According to DFT (PBE), a neutral Bi vacancy in Bi2O2Se in I4/mmm (25-atom cell) (remark: doubtful: the moment doesn't fit the electron count, so bands are partly filled on this k-mesh) has a total magnetization of the cell of 1.438 μ_B and a largest atomic spin magnetic moment of 0.205 μ_B.

At the PBE+D3(BJ) level, Ge substituting for In in beta-InSe in P63/mmc (under -4.5% of biaxial strain in the (0001) plane, 1 in 16) (remark: doubtful: the moment doesn't fit the electron count, so bands are partly filled on this k-mesh) shows a total magnetization of the cell of 0.556 μ_B and a largest atomic spin magnetic moment of 0.067 μ_B.